Computed values

Q: What does ωB97X-D3(BJ) give for the product complex of the gas-phase ligand exchange Sn(N(CH3)2)4 + Zn(C2H5)2 → Sn(N(CH3)2)3(C2H5) + Zn(N(CH3)2)(C2H5) (spin multiplicity 1)?
A: The Sn-N internuclear distance for the bond broken in going from reactants to products is 2.38 angstrom, the Mayer bond index of the Sn-N bond that the reaction cleaves is 0.39, the Zn-C internuclear distance for the bond broken in going from reactants to products is 4.64 angstrom, the Mayer bond index of the Zn-C bond that the reaction cleaves is 0.00, the distance between the Sn and C atoms that become bonded in the reaction is 2.15 angstrom and the Sn-C Mayer bond order (bond formed by the reaction) is 1.03.